{"compound": "quartz (silicon dioxide)", "space_group": "P3_221", "system": "F interstitial defect (F_i), in the q = +1 charge state", "method": "r2SCAN meta-GGA", "remark": "metastable, as the same atoms form a lower defect; a lower, rearranged state exists", "Bader charge of O (one atom 3.8 Å from the defect's centre) [e]": -1.59}